Calculated properties

Calculations on potassium fluoroselenite (P2<sub>1</sub>/m) (+1.6% [100] uniaxial strain) with r2SCAN meta-GGA yield a wavenumber of the lowest-lying optical phonon at the Brillouin zone centre (negative if imaginary) of 47.72 cm-1.